Q: What does HSE06+D3 give for NbW2S5Cl (Pm)?
A: The formation energy is -1.1 eV per atom.